DFT results

rVV10 run on monoclinic ITeTl3 [C2/m] finished: calculated minimum direct band gap = 0.933 eV
LDA run on CaSn2S3 [I4/mmm] (remark: doubtful: the gap is so narrow that the bands may be crossed or inverted) finished: calculated minimum direct band gap = 0.098 eV